At the HSE level, ordered Si0.5Ge0.5 in R-3m (-0.75% biaxial strain in the (0001) plane) shows a calculated electronic band gap of 0.92 eV. Measurements on Si0.5Ge0.5 (alloy, amorphous) find an optical gap of 1.45 eV (film, hydrogenated a-Si,Ge:H, about 50 at.% Ge, glow discharge, Tauc plot).

At the r²SCAN level, Al3Ga2PN4 in R3m shows a mass density of 4.100 g/cc, a nearest-neighbor distance averaged over all atoms of 1.954 angstrom, an a of 3.250 angstrom, a lattice parameter c of 40.84 angstrom and an average distance from the N site to its 4 nearest neighbors of 1.958 angstrom.

According to GGA-PBEsol, YTlSSe in P-6m2 (-3.6% uniaxial strain along [0001], other dimensions held) (remark: without LO-TO splitting) has a highest optical phonon frequency at Γ of 283 1/cm.

At the GGA-PBEsol level, TiRb2Br6 in I4/m (on the lattice of Rb2ZrBr6) shows a calculated direct band gap of 1.460 eV.

At the DD-PBE0 level, ordered Ga0.2Al0.8As in I-4 shows a calculated direct band gap of 2.337 eV.

At the GGA-PBEsol level, PdCuSr2Cl8 in Fmmm (remark: not the ground state) shows a polycrystalline shear modulus in the Voigt-Reuss-Hill approximation of 12.64 GPa, a Young's modulus (Voigt–Reuss–Hill average) of 34.25 GPa, a highest Gamma-point phonon wavenumber of the calculated cell of 322.1 1/cm, a ΔE_mix vs. I4/mcm SrCuCl4 and I4/mcm SrPdCl4 of -0.101 meV per atom, a Poisson's ratio (Voigt–Reuss–Hill average) of 0.354 and a polycrystalline longitudinal sound velocity of 3.963 km s⁻¹.

At the TPSSh level, RhScTe in F-43m shows a cell volume per atom of 20.5 Å³ per atom.

According to optB86b-vdW, Ti2CSi in P6_3/mmc (+0.5% biaxial strain in the (0001) plane) has a total energy per atom referenced to zero strain of 0.604 meV per atom and a mean biaxial stress (tension positive) of 1.582 GPa.

According to PBEsol+SOC, FeZnP2O7 in P1 has a maximum spin magnetic moment on a single atom of 3.565 μ_B and a highest atom-resolved orbital moment mL in absolute value of 0.115 μ_B.

According to rVV10, Mo2SSe2Te in Pm has a ΔEf of -0.56 eV/atom.

At the r²SCAN level, RbK2P in Fm-3m shows a lowest Γ-point phonon frequency excluding acoustic modes (imaginary reported as negative) of 74.00 1/cm, a ⟨ε∞⟩ of 5.388, an orientationally averaged refractive index in the long-wavelength limit of 2.321 and an optical anisotropy Δn (ne − no) of 0.000.

At the optB86b-vdW level, SrMg2Se3 in Immm shows a CBM effective mass of 0.16 m_e.